Q: What does LDA give for MnTe2 (P63/mmc, No. 194) (remark: doubtful)?
A: The relative energy vs. the Pa-3 polymorph is 34.41 meV/atom.

Task: estimate the MACE-MPA-0 (machine-learned potential) result for rutile SnO2 (P42/mnm).
Answer: relative energy vs. the Pa-3 polymorph -100.9 meV/atom